DFT results

| Formula | Symmetry | Functional | Remark | ΔH_mix relative to WInO4 (P21/c) and MoInO4 (P21/c) [meV per atom] |
|---|---|---|---|---|
| ordered Mo0.5W0.5InO4 | P-1 | PBEsol | doubtful | -12.53 |